AgZn2WO6 [P1] was studied in r²SCAN, where its ⟨q<sub>Bader</sub>⟩(Ag) equals 1.03 e, its ⟨q<sub>Bader</sub>⟩(Zn) equals 1.37 e, its ⟨q<sub>Bader</sub>⟩(W) equals 3.13 e and its ⟨q<sub>Bader</sub>⟩(O) equals -1.15 e. Within r²SCAN, ScZr2Cu [I4/mmm] is found to have an average Bader volume per Sc atom of 12.5 Å3, an average Bader volume per Zr atom of 23.4 Å3 and an average Bader volume per Cu atom of 21.5 Å3. Within r2SCAN+U, Np<sub>4</sub>O<sub>11</sub>Sc<sub>4</sub> [Pm, monoclinic] is found to have an E_above_hull of 56 meV/atom and a theoretical density of 8.34 g cm⁻³. Within HSE, C<sub>14</sub>H<sub>15</sub>NO<sub>6</sub> [P-1, triclinic] is found to have a computed VBM–CBM gap of 3.43 eV.